DFT results

| compound | case | theory | remark | reaction energy with each species adsorbed separately [eV] |
|---|---|---|---|---|
| the reaction HCO* → CH* + O* on Mo(110) precovered with 10.7 O per nm² | 1.12 nm² cell | RPBE//rev-vdW-DF2 | not checked against measurements; the layer has a lower arrangement that the search missed | -1.29 |